{"compound": "gaseous InH2(OMe)", "system": "name: dihydrido(methoxo)indium", "method": "ωB97X-D3(BJ)", "shortest In-H distance (center to ligand) [Å]": 1.699, "longest In-H distance (center to ligand) [Å]": 1.709, "In-O distance [Å]": 1.983, "H-In-H angle [degrees]": 135, "H-In-O angle [degrees]": 113}